Computed values

We ran DD-PBE0 on HSE06 geometries on the Y–C complex (Y_Hf–C_O) in o-hafnium dioxide [#29] (charge 0, spin 1/2, on the O site with 4 Hf at a mean 2.18 Å, about C1 symmetry, nucleus: O with 2 Hf at 1.99 to 2.11 Å and 1 Y at 2.26 Å, 2.62 Å from the atom with the most spin) (remark: the electron may be partly the host's own) and found that its ¹⁷O hyperfine coupling (Axx + Ayy + Azz)/3 is -18.2 MHz, its ¹⁷O anisotropic hfi parameter (A∥ − a)/2 is -5.57 MHz, its quadrupolar coupling constant χ of oxygen-17 is 1.20 MHz and its atomic spin population (Voronoi partitioning) is 0.038 electrons.

When the homogeneous gas reaction in which MoOF4 and SiCl4 swap ligands to yield MoOClF3 and SiCl3F is calculated with transition-state theory with Eckart tunneling on PBE0-D3(BJ)//ωB97X-D3(BJ) (remark: not checked against measurements; part of the path wasn't followed, so the barrier may be higher), the log10 of the high-pressure-limit rate constant (cm³ molecule⁻¹ s⁻¹) at 100 °C is -25.7, the log10 of the high-pressure-limit rate constant (cm³ molecule⁻¹ s⁻¹) at 200 °C is -23.4, the log10 of the high-pressure-limit rate constant (cm³ molecule⁻¹ s⁻¹) at 300 °C is -21.9 and the log10 of the high-pressure-limit rate constant (cm³ molecule⁻¹ s⁻¹) at 400 °C is -20.8.

When a Si dangling bond backed by C_2O in the interface region of SiO2 on the 3C-SiC(001) substrate (0.8 Å into the 3C-SiC from interface 1, total charge 0, reaction: Si• + H2O → Si-OH + H) is calculated with DFT-HSE06 (remark: one path at one site in one model; the bonds that change differ from those named; not checked against measurements), the ΔEIS vs. DB⁰ + H2O(g) is -0.08 eV.

When the reaction Si-H* + ZrCp(NMe2)3 → Si-Zr(C5H5)(NMe2)2* + HNMe2 (ligand exchange on a hydrogen-ended surface) on H-terminated Si0.5Ge0.5(100)-(2×1) with one H per dimer atom (1.22 nm² supercell) is calculated with RPBE//r2SCAN+rVV10 (remark: not checked against measurements; one random arrangement of the alloy), the adsorption energy prior to reaction, negative for binding is 0.50 eV, the reaction energy with both reactants and products at infinite separation is 0.63 eV, the energy of the adsorbed products relative to the separated reactants, before desorption is 1.25 eV and the energy needed to release the adsorbed product into the gas phase is -0.62 eV.

We ran PBEsol ΔSCF on r2SCAN+rVV10 geometries on a surface Si atom (bonded to 4 Ni and Si, and to C of the adsorbate; level with the adsorbate-free surface's top heavy atom) beside intact adsorbed CoCp2 on bare NiSi(010), in the setting Pnma, whose b is the shortest axis (coverage 0.89 per nm²) (remark: its lab check passed, but had no case like this; the thin slab distorts; the surface is metastable, as it has a lower form; partly dissociated, with a bond stretched by over 18%; a bond of the surface opens) and found that its Si 2p3/2 binding energy (referenced to the Fermi level, calibrated to one measured line) is 99.63 eV and its Si 2p3/2 CLS relative to the substrate component is -0.13 eV.

When the vacancy–Ca complex (V_O–Ca_Y) in cubic yttrium(III) oxide [#206] (charge 0, spin 1/2, on the Y site with 6 O at a mean 2.28 Å, about C1 symmetry, nucleus: Y with 5 O at 2.20 to 2.31 Å, 4.24 Å from the atom with the most spin) is calculated with DFT-HSE06, the atomic spin population (Voronoi partitioning) is 0.226 electrons, the s contribution to the site's PAW-sphere spin magnetisation is 0.014 electrons, the l = 1 component of the spin population in the atom's PAW sphere is 0.034 electrons, the atomic d spin population ρd (PAW sphere) is 0.060 electrons and the atomic f spin population ρf (PAW sphere) is 0.002 electrons.

We ran LAK + Landauer transport on the Σ7 (0001) twist grain boundary in hcp Hf (remark: the same calculation in r2SCAN missed its lab check; may include another fault beside the boundary) and found that its resistance–area product (RA) is 2.63 fΩ m², its mean probability of electron backscattering at the interface is 59.0 % and its area-normalized Landauer conductance is 0.2242 ×10¹⁵ S/m².

We ran HSE06-D3//r2SCAN+rVV10 on Sn(NMe2)4 adsorbed on hydroxylated β-Ga2O3(010), with 5.8 terminal OH and 5.8 bridging OH per nm² (not dissociated, surface concentration 0.73E14 cm-2) (remark: not checked against measurements) and found that its adsorbate binding energy Eb (more negative = stronger binding) is -1.44 eV.